First-principles data

RbCsGe2Cl6 (space group Pm), uniaxial strain ∥ [100]: +1.6% by PBEsol => lattice parameter a 5.923 Å, cell parameter along the b axis 6.976 Å, cell parameter along the c axis 7.939 Å, density ρ 3.047 g/cc, average nearest-neighbor distance 2.545 Å, d_min(Ge–first shell) 2.328 Å
Ga2LiNaSe4 (space group C2221), uniaxial strain ∥ [010]: +0.5% by PBEsol => lattice parameter a 9.197 Å, cell parameter along the b axis 9.697 Å, cell parameter along the c axis 9.160 Å, density ρ 3.945 g/cc, average nearest-neighbor distance 2.463 Å, d_min(Li–first shell) 2.556 Å